DFT results

r2SCAN predicts that CoNiGeSi in Pmm2 (-2% biaxial strain in the (100) plane) has a volume of 12 Å³/atom.
r2SCAN predicts that rhombohedral AlGaN2 (aluminum gallium nitride) in R-3m (remark: without LO-TO splitting) has a highest zone-center phonon of 715 cm-1.